- WPt5 in No. 123, at 15 gigapascals: vdW-DF3-opt1 DOS near EF (about ±0.2 eV) 1.128 states/eV per atom
- Li4RhAg3 in No. 166: DFT (r2SCAN) DOS near EF (about ±0.2 eV) 0.268 states/eV per atom, G_VRH 15.95 GPa, E_Hill 43.94 GPa, stiffness matrix element C11 103.8 GPa, stiffness matrix element C12 46.37 GPa, stiffness matrix element C13 30.97 GPa
- AuGaSTe in No. 160, in the unit cell of InGaSTe: rev-vdW-DF2 DOS near EF (about ±0.2 eV) 0.489 states/eV per atom, average Fermi velocity 4.536 10⁵ m/s
- HfRh4In2Si in No. 123, biaxially strained by -1% in the (001) plane: r2SCAN+SOC DOS near EF (about ±0.2 eV) 0.428 states/eV per atom, E_strain 1.967 meV/atom, mean biaxial stress (tension positive) -2.023 GPa
- PuIr3B2 in No. 191, biaxially strained by +2.4% in the (0001) plane: r2SCAN+SOC DOS near EF (about ±0.2 eV) 0.537 states/eV per atom, largest on-site spin moment 5.178 μ_B, maximum absolute local orbital moment 1.524 μ_B
- PdSe2 in P63/mmc: LDA (VWN) DOS near EF (about ±0.2 eV) 0.544 states/eV per atom
- PtPd2Al in No. 123, in the unit cell of PtPd2In: DFT (r2SCAN) DOS near EF (about ±0.2 eV) 0.797 states/eV per atom, average Fermi velocity 3.668 10⁵ m/s, G_VRH 44.80 GPa, E_Hill 119.3 GPa, stiffness matrix element C11 156.2 GPa, stiffness matrix element C12 88.78 GPa
- Ni4Au3 in No. 139: hybrid DFT (HSE06) DOS near EF (about ±0.2 eV) 0.271 states/eV per atom, spin polarisation of the electronic states near the Fermi level -20.76 %, largest on-site spin moment 0.835 μ_B